- MgZn5CdSe7 [Cm]: HSE average of the 4 shortest interatomic distances from the Se site 2.512 Å
- MnCaSe₂O₈ [C2/m]: HSE average of the 4 shortest interatomic distances from the Se site 1.637 Å